First-principles data

* orthorhombic nickel monosilicide (space group Pnma), lattice parameters b < a < c: r2SCAN + Boltzmann transport with electron-phonon scattering (remark: this method missed its lab check on Hall coefficients for a constant mean free path) ordinary weak-field Hall coefficient at 295 K (negative if electron-like) (field along a) 0.252 ×10⁻¹⁰ m³/C, ordinary weak-field Hall coefficient at 295 K (negative if electron-like) (field along b) -3.34 ×10⁻¹⁰ m³/C, ordinary weak-field Hall coefficient at 295 K (negative if electron-like) (field along c) 0.271 ×10⁻¹⁰ m³/C, ordinary weak-field Hall coefficient at 295 K (negative if electron-like) (averaged over directions) -0.938 ×10⁻¹⁰ m³/C, phonon-limited Hall mobility at 295 K (from the means over directions) 10 cm²/(V s)